{"compound": "copper", "space_group": "Fm-3m", "system": "Nb randomly substituted for Cu, 12.0 defects per 100 lattice sites", "method": "PBEsol", "root mean square deviation (RMSD) of atomic positions from the lattice sites [Å]": 0.11, "maximum principal strain across cells, referenced to the volume-matched perfect crystal, with an uncertainty of up to 2 percentage points [%]": 0.5}
{"compound": "ruthenium monoaluminide", "space_group": "Pm-3m", "system": "Ta randomly substituted for Al, Al-site fraction 12%, overall site fraction 6.1/100", "method": "PBEsol", "root mean square deviation (RMSD) of atomic positions from the lattice sites [Å]": 0.03, "maximum principal strain across cells, referenced to the volume-matched perfect crystal, with an uncertainty of up to 2 percentage points [%]": 0.2}
{"compound": "iridium", "space_group": "Fm-3m", "system": "Ge randomly substituted for Ir, 2.9 defects per 100 lattice sites", "method": "PBEsol", "root mean square deviation (RMSD) of atomic positions from the lattice sites [Å]": 0.02, "maximum principal strain across cells, referenced to the volume-matched perfect crystal, with an uncertainty of up to 2 percentage points [%]": 0.1}
{"compound": "scandium trialuminide", "space_group": "Pm-3m", "system": "Ru randomly substituted for Al, Al-site fraction 8%, overall site fraction 5.8/100", "method": "PBEsol", "root mean square deviation (RMSD) of atomic positions from the lattice sites [Å]": 0.09, "maximum principal strain across cells, referenced to the volume-matched perfect crystal, with an uncertainty of up to 2 percentage points [%]": 0.1}